Computed values

the reaction SiCl3N(CH3)2* → SiCl2N(CH3)2* + Cl* on Si-terminated PtSi(011) (axes b < a < c) by harmonic transition-state theory on RPBE//rev-vdW-DF2 → lg(k_rev/s⁻¹) at 300 °C, site-normalised, unit coverages -6.9, base-10 logarithm of the reactive sticking coefficient at 300 °C -16.6
reaction TaH3Cp2* + H* → TaH3(Cp)* + CpH* on Si-terminated TaSi2(10-12) by harmonic transition-state theory on RPBE//rev-vdW-DF2 (remark: the surface itself rearranges; a lower path, on which other bonds change too, may exist; only an estimate, as no saddle converged; further bonds break past the saddle) → lg(k_rev/s⁻¹) at 300 °C, site-normalised, unit coverages -9.5
the reaction MoOF3* → MoOF2* + F* on Mo(110) precovered with 10.7 O per nm², 1.12 nm² cell by harmonic transition-state theory on rev-vdW-DF2 (remark: this method missed its lab check on clean surfaces' barriers; the layer rearranges into a higher form than its reference, and a lower one may exist; an adsorbed state may be short-lived; the layer has a lower arrangement that the search missed) → lg(k_rev/s⁻¹) at 300 °C, site-normalised, unit coverages 4.3
the reaction Al(CH3)3Cl* + Rh(PF3)2* → Rh(CH3)(PF3)2* + Al(CH3)2Cl* on Rh(111) by harmonic transition-state theory on optB88-vdW//rev-vdW-DF2 (remark: the same calculation in rev-vdW-DF2 missed its lab check on barriers; a lower path, on which other bonds change too, may exist; only an estimate, as no saddle converged) → lg(k_rev/s⁻¹) at 300 °C, site-normalised, unit coverages -0.6
NiSi(111) surface reaction SiHN(C(CH3)(NCH(CH3)2))(CH(CH3)2) → iPr-amd + SiH (Ni/Si termination, all species adsorbed), iPr-amd: N,N'-diisopropylacetamidinate by harmonic transition-state theory on r2SCAN+rVV10//rev-vdW-DF2 (remark: the same calculation in rev-vdW-DF2 missed its lab check on barriers; the saddle has no imaginary mode on a rigid slab) → lg(k_rev/s⁻¹) at 300 °C, site-normalised, unit coverages 0.2
surface reaction Al(CH3)3(ads) + CuI(ads) → Al(CH3)3I(ads) + Cu(ads) on Al-terminated θ-CuAl2(001) by harmonic transition-state theory on optB88-vdW//rev-vdW-DF2 (remark: the same calculation in rev-vdW-DF2 missed its lab check on barriers; the surface itself rearranges; only an estimate, as no saddle converged; further bonds break past the saddle) → lg(k_rev/s⁻¹) at 300 °C, site-normalised, unit coverages 9.5
SiHI3(a) → SiI3(a) + H(a) on the Si-terminated (112) face of the tetragonal polymorph of MoSi2 by harmonic transition-state theory on rev-vdW-DF2 (remark: this method missed its lab check on barriers; further bonds break past the saddle) → lg(k_rev/s⁻¹) at 300 °C, site-normalised, unit coverages 0.5, base-10 logarithm of the reactive sticking coefficient at 300 °C 0.0
reaction Mo((CH3)3CN)2(HN(CH3)2)(N(CH3)2)N* → Mo((CH3)3CN)2(N(CH3)2)N* + HN(CH3)2* on Mo/N-terminated β-Mo2N(001) by harmonic transition-state theory on optB88-vdW//rev-vdW-DF2 (remark: the same calculation in rev-vdW-DF2 missed its lab check on barriers; the program warned about an electronic state; only an estimate, as no saddle converged) → lg(k_rev/s⁻¹) at 300 °C, site-normalised, unit coverages -1.2
the reaction Al(N(CH3)2)Br* → AlBr* + N(CH3)2* on Al-terminated Al3Ta(110) by harmonic transition-state theory on RPBE//rev-vdW-DF2 (remark: the surface itself rearranges) → lg(k_rev/s⁻¹) at 300 °C, site-normalised, unit coverages 9.3
WO2Cl(a) → WO2(a) + Cl(a) on the Si-terminated (112) face of the tetragonal polymorph of WSi2 by harmonic transition-state theory on rev-vdW-DF2 (remark: this method missed its lab check on barriers; the surface itself rearranges; the saddle has no imaginary mode on a rigid slab) → lg(k_rev/s⁻¹) at 300 °C, site-normalised, unit coverages 8.2
conversion of Co(cyclo[CCHCHCHCH])* to Co* and cyclo[CCHCHCHCH]* on CoAl(110) with both Al and Co in the terminating layer by harmonic transition-state theory on RPBE//rev-vdW-DF2 (remark: may include the slab's own magnetism; the program warned about an electronic state; the saddle has no imaginary mode on a rigid slab) → lg(k_rev/s⁻¹) at 300 °C, site-normalised, unit coverages 11.5
the reaction ZnF2* → ZnF* + F* on W(110) by harmonic transition-state theory on RPBE//rev-vdW-DF2 (remark: no saddle, as the path falls straight to the products) → lg(k_rev/s⁻¹) at 300 °C, site-normalised, unit coverages 9.3, base-10 logarithm of the reactive sticking coefficient at 300 °C 0.0
the reaction SiH2I2* → SiHI2* + H* on Si-terminated C49-TiSi2(021) (axes a < c < b) by harmonic transition-state theory on rev-vdW-DF2 (remark: this method missed its lab check on barriers; the surface itself rearranges; it probably has a faster way to split; the saddle is mainly another motion than the bond's breaking; further bonds break past the saddle) → lg(k_rev/s⁻¹) at 300 °C, site-normalised, unit coverages -0.2
the reaction NbF2* + H* → NbF* + HF* on Si-terminated NbSi2(10-12) by harmonic transition-state theory on optB88-vdW//rev-vdW-DF2 (remark: the same calculation in rev-vdW-DF2 missed its lab check on barriers; the saddle is only one stage's, and another may be higher; DFT didn't follow the whole path; the saddle is mainly another motion than the bond's breaking) → lg(k_rev/s⁻¹) at 300 °C, site-normalised, unit coverages 9.5
the reaction SiCl2I2* → SiCl2I* + I* on Si-terminated TiSi(210) (axes b < c < a) by harmonic transition-state theory on optB88-vdW//rev-vdW-DF2 (remark: the same calculation in rev-vdW-DF2 missed its lab check on barriers; the barrier may be too low, as DFT didn't follow the whole path; it probably has a faster way to split) → lg(k_rev/s⁻¹) at 300 °C, site-normalised, unit coverages 5.1, base-10 logarithm of the reactive sticking coefficient at 300 °C 0.0
reaction Al(C2H5)3* + Ti(N(CH3)2)2Cl2* → Al(C2H5)3Cl* + Ti(N(CH3)2)2Cl* on Al-terminated Al3Ti(110) by harmonic transition-state theory on RPBE//rev-vdW-DF2 (remark: the program warned about an electronic state; close to its periodic image, so may depend on the cell's size; a lower path, on which other bonds change too, may exist; a reactant or product has no intact minimum) → lg(k_rev/s⁻¹) at 300 °C, site-normalised, unit coverages -3.7
the reaction Al(CH3)3Cl* → Al(CH3)2Cl* + CH3* on Al/Rh-terminated RhAl(110) by harmonic transition-state theory on r2SCAN+rVV10//rev-vdW-DF2 (remark: the same calculation in rev-vdW-DF2 missed its lab check on barriers) → lg(k_rev/s⁻¹) at 300 °C, site-normalised, unit coverages 4.3
the reaction CH2CO* → CH2* + CO* on Co(0001) by harmonic transition-state theory on optB88-vdW//rev-vdW-DF2 (remark: the same calculation in rev-vdW-DF2 missed its lab check on barriers) → lg(k_rev/s⁻¹) at 300 °C, site-normalised, unit coverages 6.1, base-10 logarithm of the reactive sticking coefficient at 300 °C 0.0
reaction Ti(CH3CH(CH3)O)4(NH3)* → Ti(CH3CH(CH3)O)3(NH3)* + CH3CH(CH3)O* on N/Ti-terminated TiN(100) by harmonic transition-state theory on optB88-vdW//rev-vdW-DF2 (remark: the same calculation in rev-vdW-DF2 missed its lab check on barriers; a lower minimum than the products' lies just after the saddle) → lg(k_rev/s⁻¹) at 300 °C, site-normalised, unit coverages 8.8
surface reaction NH2* + O* → NH* + OH* on the Si-terminated CoSi2(111) surface by harmonic transition-state theory on RPBE//rev-vdW-DF2 → lg(k_rev/s⁻¹) at 300 °C, site-normalised, unit coverages 12.3
reaction Ir(MeCp)(chd)* + O* → Ir(cyclo[CH2CHCHCHCHCH])(MeCp)* + OH* on Ir(211), chd: 1,3-cyclohexadiene by harmonic transition-state theory on RPBE//rev-vdW-DF2 (remark: a pose with a barely broken bond is lower; a much lower path may exist) → lg(k_rev/s⁻¹) at 300 °C, site-normalised, unit coverages -14.0
the reaction NiCl* → Ni* + Cl* on Al/Ni-terminated NiAl(110) precovered with 6.4 CH per nm², 0.94 nm² cell by harmonic transition-state theory on r2SCAN+rVV10//rev-vdW-DF2 (remark: the same calculation in rev-vdW-DF2 missed its lab check on clean surfaces' barriers; the layer rearranges into a lower form than its reference; the surface itself rearranges; the layer has a lower arrangement that the search missed; counts from the reactant's rearranged layer) → lg(k_rev/s⁻¹) at 300 °C, site-normalised, unit coverages 9.4
the reaction MoF5* + SiH3* → MoF4* + SiH3F* on Si-terminated Mo3Si(110) by harmonic transition-state theory on RPBE//rev-vdW-DF2 (remark: a bond is so stretched that an adsorbate may be little more than its pieces) → lg(k_rev/s⁻¹) at 300 °C, site-normalised, unit coverages -3.4
Ta(NH2)F5* decomposition to TaF5* and NH2* over the N-terminated (10-11) facet of epsilon-TaN by harmonic transition-state theory on optB88-vdW//rev-vdW-DF2 (remark: the same calculation in rev-vdW-DF2 missed its lab check on barriers; the barrier may be far too high, as the path may not begin at the reactant's lowest pose) → lg(k_rev/s⁻¹) at 300 °C, site-normalised, unit coverages -5.4